V2Ti4C3N3 [P3m1, trigonal] by PBEsol+SOC -> density of states within about 0.4 eV of the Fermi level 0.756 states/eV per atom, largest spin moment on one atom 0.369 μB, largest orbital moment on one atom, in size 0.007 μB